Task: estimate the PBEsol result for BaSrGa2Si2 in Pmm2.
Answer: density of states within about 0.4 eV of the Fermi level 0.422 states/eV per atom, highest zone-centre vibration of the computed cell 362.5 cm⁻¹ and energy of mixing from SrGaSi and BaGaSi in the P-6m2 structure 6.830 meV/atom